Computed values

According to r²SCAN, an O atom (bonded to 2 Ga and 1 Zn at 1.82 to 2.04 Å) in amorphous multicomponent oxide with In, Ga and Zn cations in a mole ratio of 2:2:1 (quenched structure 4, no defects) (remark: such values missed their lab check; a learned potential made the glass) has a ¹⁷O QCC (C_Q) of 6.12 MHz and a quadrupolar asymmetry of 0.32.